otherwise clean AlN(11-20), reaction H2O(g) + H* → OH* + H2(g) (exchange with a surface group; the molecule's H atom bonds to the surface group's H atom, and the rest of the molecule stays on the surface) at a surface Al atom, 1.07 nm² cell | r2SCAN+rVV10 | ΔZPE_ads (pre-reaction state): 0.12 eV | ΔE_ZPE of reaction, separated products minus separated reactants: -0.12 eV